Compound & Symmetry & System & Functional & Remark & Work function [eV] \\
\hline
niobium(IV) sulfide (NbS2) & R-3m, #166 & 2D sheet, 4-layer slab & rev-vdW-DF2 & - & 5.56 \\
plattnerite (plumbic oxide) & - & (110) slab, slab thickness = 3.5 Å & HSEsol & doubtful & 6.80 \\
Pt3Au2Cu4 & C2/m, #12 & (100) slab, slab thickness = 12.0 Å & BEEF-vdW & - & 5.06 \\
WIr3Co2 & C2/m & (110) surface, 10.1 Å film & EV93 & - & 4.10 \\
RhCu2Al3 & P-3m1, #164 & (11-20) slab, slab thickness = 8.4 Å & DFT (r2SCAN) & - & 4.71 \\
HfMoAs & P-62m & (10-10) surface, 12.2 Å film & r2SCAN+SOC & - & 3.99 \\
Au4Si & C2221, #20 & (110) slab, slab thickness = 14.0 Å & DFT (r2SCAN) & - & 5.00 \\
LaZnSi & P-6m2, #187 & (11-20) slab, slab thickness = 16.7 Å & AM05 & - & 2.94 \\